Relaxed structures from a DFT study of MoO2Cl2 adsorbed on GaN(0001), with three Cl for every four top Ga atoms

They can include metastable forms and reference structures, such as a clean host or a free molecule. Learned potentials proposed many of the starting structures, and made any amorphous part.

A slab (Cl11Ga48H9MoN48O2), relaxed in r2SCAN+rVV10 with the first 57 atoms held:
119
Lattice="11.0056 0 0 -5.5028 9.5311 0 0 0 33" pbc="T T F"
H 1.829 0.009 5
H -0.906 1.589 5
H 1.829 3.167 5
H 7.332 3.187 5
H 4.597 4.766 5
H 7.332 6.345 5
H 1.829 6.364 5
H -0.906 7.943 5
H 1.829 9.522 5
N 7.339 0.003 6.02
N 4.586 1.589 5.954
N 10.085 1.589 6.02
N 1.836 3.18 6.02
N 7.339 3.174 6.02
N -0.917 4.766 5.954
N 4.582 4.766 6.02
N -3.667 6.357 6.02
N 1.836 6.351 6.02
N -0.921 7.943 6.02
N 4.586 7.943 5.954
N -3.667 9.528 6.02
Ga 3.708 0.068 6.603
Ga 0.917 1.589 6.639
Ga 6.341 1.589 6.603
Ga 3.708 3.109 6.603
Ga -1.795 3.245 6.603
Ga 0.838 4.766 6.603
Ga 6.42 4.766 6.639
Ga -1.795 6.286 6.603
Ga 3.708 6.422 6.603
Ga 0.917 7.943 6.639
Ga 6.341 7.943 6.603
Ga 3.708 9.463 6.603
N 3.668 0 8.56
N 9.171 0 8.56
N 0.917 1.589 8.56
N 6.42 1.589 8.56
N -1.834 3.177 8.56
N 3.668 3.177 8.56
N 0.917 4.766 8.56
N 6.42 4.766 8.56
N -1.834 6.354 8.56
N 3.668 6.354 8.56
N -4.586 7.943 8.56
N 0.917 7.943 8.56
Ga 1.834 0 9.198
Ga 7.337 0 9.198
Ga -0.917 1.589 9.198
Ga 4.586 1.589 9.198
Ga 1.834 3.177 9.198
Ga 7.337 3.177 9.198
Ga -0.917 4.766 9.198
Ga 4.586 4.766 9.198
Ga -3.668 6.354 9.198
Ga 1.834 6.354 9.198
Ga -0.917 7.943 9.198
Ga 4.586 7.943 9.198
N 7.338 0.015 11.109
N -0.903 1.593 11.138
N 4.579 1.58 11.145
N 7.351 3.204 11.134
N -0.916 4.768 11.146
N 1.831 6.347 11.127
N -0.915 7.926 11.13
N 1.84 3.183 11.155
N 4.589 4.743 11.152
N 7.325 6.37 11.16
N 4.578 7.934 11.151
N -3.675 9.527 11.152
Ga 6.429 1.61 11.733
Ga 0.931 7.951 11.73
Ga 9.166 0.01 11.761
Ga 0.929 1.595 11.811
Ga -1.818 3.179 11.794
Ga 3.667 3.158 11.83
Ga 0.911 4.77 11.813
Ga 6.418 4.777 11.807
Ga -1.84 6.345 11.801
Ga 3.658 6.331 11.782
Ga 6.399 7.955 11.831
Ga -1.833 9.506 11.777
N 0.953 7.982 13.638
N 9.136 0.025 13.689
N 0.937 1.594 13.745
N 6.453 1.638 13.654
N -1.806 3.175 13.744
N 3.638 6.298 13.716
N -1.817 9.461 13.719
N 3.683 3.109 13.815
N 0.906 4.786 13.761
N 6.422 4.782 13.76
N -1.85 6.346 13.755
N 6.355 7.969 13.823
Ga 7.305 0.026 14.316
Ga 4.637 1.498 14.333
Ga 7.367 3.198 14.326
Ga -0.846 7.895 14.345
Ga 1.849 0.018 14.434
Ga -0.899 1.571 14.381
Ga 4.579 4.742 14.43
Ga -0.921 4.765 14.448
Ga 1.803 6.402 14.395
Ga 7.322 6.376 14.41
Ga 4.475 7.94 14.359
Ga 1.823 3.183 14.457
Cl 5.644 0.431 16.169
Cl 0.209 6.815 16.177
Cl 3.223 7.867 16.24
O -1.373 4.559 16.277
Cl 2.349 0.252 16.523
Cl 10.104 1.209 16.495
Cl 7.25 3 16.562
Cl 1.565 3.535 16.566
Cl 4.54 4.793 16.572
Cl -3.635 6.552 16.593
Mo -2.115 4.449 17.908
O -1.335 3.178 18.623
Cl -1.139 6.174 18.969
Cl 7.003 4.541 19.221

A slab (Cl11Ga48H9MoN48O2), relaxed in r2SCAN+rVV10 with the first 57 atoms held:
119
Lattice="11.0056 0 0 -5.5028 9.5311 0 0 0 33" pbc="T T F"
H 1.829 0.009 5
H -0.906 1.589 5
H 1.829 3.167 5
H 7.332 3.187 5
H 4.597 4.766 5
H 7.332 6.345 5
H 1.829 6.364 5
H -0.906 7.943 5
H 1.829 9.522 5
N 7.339 0.003 6.02
N 4.586 1.589 5.954
N 10.085 1.589 6.02
N 1.836 3.18 6.02
N 7.339 3.174 6.02
N -0.917 4.766 5.954
N 4.582 4.766 6.02
N -3.667 6.357 6.02
N 1.836 6.351 6.02
N -0.921 7.943 6.02
N 4.586 7.943 5.954
N -3.667 9.528 6.02
Ga 3.708 0.068 6.603
Ga 0.917 1.589 6.639
Ga 6.341 1.589 6.603
Ga 3.708 3.109 6.603
Ga -1.795 3.245 6.603
Ga 0.838 4.766 6.603
Ga 6.42 4.766 6.639
Ga -1.795 6.286 6.603
Ga 3.708 6.422 6.603
Ga 0.917 7.943 6.639
Ga 6.341 7.943 6.603
Ga 3.708 9.463 6.603
N 3.668 0 8.56
N 9.171 0 8.56
N 0.917 1.589 8.56
N 6.42 1.589 8.56
N -1.834 3.177 8.56
N 3.668 3.177 8.56
N 0.917 4.766 8.56
N 6.42 4.766 8.56
N -1.834 6.354 8.56
N 3.668 6.354 8.56
N -4.586 7.943 8.56
N 0.917 7.943 8.56
Ga 1.834 0 9.198
Ga 7.337 0 9.198
Ga -0.917 1.589 9.198
Ga 4.586 1.589 9.198
Ga 1.834 3.177 9.198
Ga 7.337 3.177 9.198
Ga -0.917 4.766 9.198
Ga 4.586 4.766 9.198
Ga -3.668 6.354 9.198
Ga 1.834 6.354 9.198
Ga -0.917 7.943 9.198
Ga 4.586 7.943 9.198
N -0.901 1.593 11.147
N 1.847 3.183 11.13
N 7.315 3.175 11.135
N -0.929 4.765 11.116
N 4.591 4.766 11.134
N 1.844 6.353 11.13
N 7.322 6.359 11.136
N 1.841 -0.001 11.151
N 7.347 0.003 11.151
N 4.57 1.573 11.158
N -0.902 7.936 11.15
N 4.571 7.954 11.159
Ga 9.156 3.183 11.747
Ga 0.905 4.768 11.74
Ga 9.177 0.022 11.826
Ga 0.944 1.602 11.79
Ga 6.404 1.579 11.794
Ga 3.679 3.185 11.8
Ga 6.411 4.771 11.791
Ga -1.846 6.344 11.761
Ga 3.674 6.345 11.801
Ga 0.943 7.934 11.793
Ga 6.407 7.952 11.798
Ga -1.833 9.506 11.829
N 0.982 1.633 13.732
N 6.395 1.576 13.739
N 3.691 3.193 13.743
N 9.131 3.2 13.672
N 0.878 4.769 13.656
N 6.411 4.775 13.736
N -1.862 6.317 13.691
N 3.68 6.332 13.743
N 0.983 7.914 13.733
N 6.399 7.956 13.739
N 9.195 0.076 13.811
N -1.822 9.451 13.815
Ga -0.855 1.688 14.344
Ga 7.309 3.174 14.308
Ga 7.321 6.367 14.35
Ga 1.82 0.002 14.439
Ga 7.334 0.004 14.436
Ga 4.566 1.568 14.412
Ga 1.86 3.256 14.374
Ga -0.909 4.752 14.356
Ga 1.847 6.285 14.389
Ga -0.857 7.843 14.355
Ga 4.571 7.954 14.405
Ga 4.6 4.767 14.466
Cl -0.395 3.018 16.195
Cl 2.311 4.739 16.208
Cl -0.318 6.625 16.22
O 5.118 4.756 16.306
Cl 1.285 0.176 16.523
Cl 4.132 1.702 16.508
Cl 7.492 3.092 16.533
Cl -3.5 6.507 16.539
Cl 4.127 7.74 16.492
Cl 1.428 9.449 16.549
Mo 5.907 4.619 17.914
O 5.188 3.301 18.612
Cl 4.95 6.252 19.108
Cl 7.847 4.668 19.171
